First-principles data

| Compound | Symmetry | Case | Method | Tensile surface stress τ averaged over in-plane directions [N/m] |
|---|---|---|---|---|
| Sc₆CoSb₂ (101̄0) | P6̄2m | Sc termination above Sb | r2SCAN meta-GGA | 0.0 |
| Ca₂RuO₄ (010) | Pbca | O termination above Ca | r2SCAN meta-GGA | -0.3 |
| NbP (0001) | P6̄m2 | half a plane of P termination above Nb | r2SCAN meta-GGA | 2.3 |
| FeRh₄Si₂ (101̄1) | R3̄m | Rh termination above Si, Rh and Fe | r2SCAN meta-GGA | 1.5 |
| NbNiGe (100) | Pnma | Nb termination above Ni | r2SCAN meta-GGA | -2.3 |
| Mo (110) | - | Mo termination above Mo | r2SCAN meta-GGA | 3.0 |
| Sr₂CaMg (100) | P4mm | half a plane of SrCa termination above SrMg | r2SCAN meta-GGA | 0.2 |
| Zr₃O (101̄0) | R3̄c | Zr₃O termination above Zr₃O | r2SCAN meta-GGA | 1.7 |
| Sr₃RuO₆ (213̄4) | R3̄ | Sr termination above SrO₆, Sr and 2 Ru | r2SCAN meta-GGA | -0.2 |
| CsCl-type HfRu (110) | - | HfRu termination above HfRu | r2SCAN meta-GGA | 3.1 |
| Ca₃Cu₄Si₄ (114) | Immm | Si termination above Si and CaCu | r2SCAN meta-GGA | 0.0 |
| Bi₃AsS₆ (101̄) | P2₁/m | S termination above Bi | r²SCAN+rVV10 | 0.0 |
| L-SbOF (101) | - | F termination above Sb | r²SCAN+rVV10 | 0.3 |
| skutterudite IrP₃ (100) | - | half a plane of P termination above P and Ir | r2SCAN meta-GGA | 1.5 |
| CaBi₂O₄ (101̄) | C2/m | O termination above O and Bi | r2SCAN meta-GGA | -0.1 |
| LaIrGe3 | I4mm | (100) surface, ending in LaIrGe3 over LaIrGe3 | r2SCAN meta-GGA | 2.6 |
| D022 VNi3 | I4/mmm | (112) surface, ending in VNi3 over VNi3 | r2SCAN meta-GGA | 2.7 |
| Zr₃Si (001) | P4₂/n | Zr (out of ZrSi) termination above Si (out of ZrSi), Zr, Zr, Zr, Zr, ZrSi, ZrSi and Zr | r2SCAN meta-GGA | 1.1 |
| β-YAl₃ (101̄1) | - | half a plane of YAl termination above Y | r2SCAN meta-GGA | 1.4 |
| La₃AlCrS₇ (100) | P2₁ | La termination above LaS₂ | r2SCAN meta-GGA | -0.1 |
| MgZrZn3 | Cmcm | (010) surface, ending in Mg over Zn | r2SCAN meta-GGA | 1.5 |
| Mn₃Al₂B₂ (061) | Cmmm | B termination above Mn | r2SCAN meta-GGA | 1.5 |
| Ca₃Zn (010) | Cmcm | Ca termination above 2 Ca | r2SCAN meta-GGA | 0.0 |
| La₂MgRuO₆ (101̄1) | R3̄ | half a plane of Ru termination above O | r2SCAN meta-GGA | -0.5 |